Compound & Space group & Method & Result \\
\hline
orthorhombic BaAu6Bi2 & #71 & r2SCAN+rVV10 & nearest neighbours (Au–Au) 2.69 Å; nearest neighbours (Au–Bi) 2.84 Å; nearest neighbours (Ba–Au) 3.17 Å \\
rhombohedral Tl2BaCaI6 & #146 & r2SCAN+rVV10 & nearest neighbours (Ca–I) 3.11 Å; nearest neighbours (Ba–I) 3.39 Å; nearest neighbours (Tl–I) 3.44 Å \\
monoclinic Ag2CuPt2O6 & #12 & r2SCAN+U & nearest neighbours (Cu–O) 1.99 Å; nearest neighbours (Pt–O) 2.02 Å; nearest neighbours (Ag–O) 2.09 Å \\
hexagonal Dy3Ni13B2 & #191 & r²SCAN & nearest neighbours (Ni–B) 2.02 Å; nearest neighbours (Ni–Ni) 2.40 Å; nearest neighbours (Dy–B) 2.83 Å; nearest neighbours (Dy–Ni) 2.83 Å \\
Y3CoAg2 & Cmmm & r²SCAN & nearest neighbours (Y–Co) 2.96 Å; nearest neighbours (Y–Ag) 3.04 Å \\
orthorhombic elemental gallium & #63 & r²SCAN & nearest neighbours (Ga–Ga) 2.70 Å \\
Zr3PSe3 & P21/m & r²SCAN & nearest neighbours (Zr–P) 2.55 Å; nearest neighbours (Zr–Se) 2.66 Å \\
tetragonal CaScBi & #139 & r2SCAN+rVV10 & nearest neighbours (Sc–Bi) 3.14 Å; nearest neighbours (Ca–Bi) 3.27 Å \\
monoclinic La6P5S & #12 & r2SCAN+rVV10 & nearest neighbours (La–P) 2.98 Å; nearest neighbours (La–S) 3.03 Å \\
monoclinic CsThTe2Br & #11 & r2SCAN+rVV10 & nearest neighbours (Th–Br) 2.82 Å; nearest neighbours (Th–Te) 3.07 Å; nearest neighbours (Cs–Br) 3.55 Å \\
Li10N3I & P-6m2 & r²SCAN & nearest neighbours (Li–N) 1.96 Å; nearest neighbours (Li–I) 2.95 Å \\
cubic Yb2Fe2O7 & #227 & r2SCAN+U & nearest neighbours (Fe–O) 1.94 Å; nearest neighbours (Yb–O) 2.15 Å \\
triclinic BaPuO4(OH)·H2O & #2 & r2SCAN+U & nearest neighbours (O–H) 0.97 Å; nearest neighbours (Pu–O) 1.86 Å; nearest neighbours (Ba–O) 2.65 Å \\
orthorhombic Ag6Zn5Al & #65 & r²SCAN & nearest neighbours (Ag–Zn) 2.71 Å; nearest neighbours (Ag–Al) 2.73 Å \\
monoclinic palladium monoantimonide & #11 & r²SCAN & nearest neighbours (Pd–Sb) 2.76 Å \\
CrMn3 & P4/mmm & r²SCAN & nearest neighbours (Cr–Mn) 2.67 Å; nearest neighbours (Mn–Mn) 2.67 Å \\